Calculated properties

When Si: silicon with 1 B added and 3 Si removed, in charge state −1, structure 183dfd is calculated with r2SCAN meta-GGA, the energy relative to the initial configuration is -2.61 eV.